First-principles data

## monoclinic Ge2AsTe4(100) surface (space group C2/m), terminated by a half-occupied layer of As, with 2 Te beneath
r²SCAN+rVV10 results
surface relaxation Δz of the outer As atoms (relative to the slab center, outward positive): -0.37 Å

## Ba2Gd(BO3)2Cl (space group P21/m), (101) surface, ending in Cl over 2 O
r2SCAN results
surface relaxation Δz of the outer Cl atoms (relative to the slab center, outward positive): 0.23 Å

## tetragonal Ba2LaCo2TaO8(001) surface (space group P4/mmm), terminated by a half-occupied layer of La, with 2 O beneath
r2SCAN results
remark: The ionisation energy lies outside the usual range, so it may be wrong
surface relaxation Δz of the outer La atoms (relative to the slab center, outward positive): -0.38 Å

## KErTe2 (space group R-3m), (10-11) surface, ending in half a plane of K over Te
r²SCAN+rVV10 results
surface relaxation Δz of the outer K atoms (relative to the slab center, outward positive): 0.06 Å

## Ba8Ni6N7 (space group C2/c), (11-1) surface, ending in half a plane of Ba over BaNi and N
r2SCAN results
surface relaxation Δz of the outer Ba atoms (relative to the slab center, outward positive): 0.17 Å

## orthorhombic NbCoB2(100) surface (space group Pnma), terminated by a half-occupied layer of Co, with Nb, B, B, B, B, Nb, 2 Co and Nb beneath
r2SCAN results
surface relaxation Δz of the outer Co atoms (relative to the slab center, outward positive): -0.02 Å

## monoclinic Y2PdSi2(20-1) surface (space group C2/m), Y-terminated, with Si, Y and Si beneath
r2SCAN results
surface relaxation Δz of the outer Y atoms (relative to the slab center, outward positive): -0.19 Å

## monoclinic HfTa5C4(001) surface (space group C2/m), terminated by a half-occupied layer of Ta, with Ta and C beneath
r2SCAN results
surface relaxation Δz of the outer Ta atoms (relative to the slab center, outward positive): -0.18 Å

## orthorhombic CeTeCl(001) surface (space group Pnma), Cl-terminated, with Ce beneath
r²SCAN+rVV10 results
surface relaxation Δz of the outer Cl atoms (relative to the slab center, outward positive): -0.13 Å

## tetragonal CoPd2Pt2(103) surface (space group I4/mmm), Pd-terminated, with Pt beneath
r2SCAN results
surface relaxation Δz of the outer Pd atoms (relative to the slab center, outward positive): -0.05 Å

## tetragonal TaMoC(100) surface (space group P4/nmm), TaMoC-terminated, with TaMoC beneath
r2SCAN results
surface relaxation Δz of the outer Ta atoms (relative to the slab center, outward positive): -0.19 Å
surface relaxation Δz of the outer Mo atoms (relative to the slab center, outward positive): -0.01 Å
surface relaxation Δz of the outer C atoms (relative to the slab center, outward positive): -0.05 Å

## chalcopyrite CuGaTe2(110) surface, CuGaTe2-terminated, with CuGaTe2 beneath
r²SCAN+rVV10 results
surface relaxation Δz of the outer Cu atoms (relative to the slab center, outward positive): -0.59 Å
surface relaxation Δz of the outer Ga atoms (relative to the slab center, outward positive): -0.58 Å

## monoclinic Ni3ZnB2(100) surface (space group C2/m), Ni-terminated, with B beneath
r2SCAN results
surface relaxation Δz of the outer Ni atoms (relative to the slab center, outward positive): -0.15 Å

## monoclinic ZrSi2O6(11-1) surface (space group C2/c), O-terminated, with Si beneath
r2SCAN results
surface relaxation Δz of the outer O atoms (relative to the slab center, outward positive): -0.19 Å

## hexagonal MnNb4S8(10-10) surface (space group P63/mmc), terminated by a half-occupied layer of Nb, with 2 S beneath
r2SCAN results
surface relaxation Δz of the outer Nb atoms (relative to the slab center, outward positive): -0.25 Å

## cubic Mn3InC(111) surface (space group Pm-3m), terminated by a half-occupied layer of C, with Mn3In beneath
r2SCAN results
surface relaxation Δz of the outer C atoms (relative to the slab center, outward positive): -0.30 Å